First-principles data

At the PBEsol on r2SCAN geometries level, one impact of a neutral 25 eV Ar atom on Si(111)–OH (incident along the normal, aimed at a point 0.1 Å from the highest Si atom, on a line that passes 0.70 Å from H 2.1 Å above the top and 0.18 Å from O 1.7 Å above the top, slab at 0 K, at the moment of the greatest force on the projectile) (remark: not checked against measurements; one trajectory, not a mean) shows a PE vs. resting slab + distant projectile of 10.44 eV.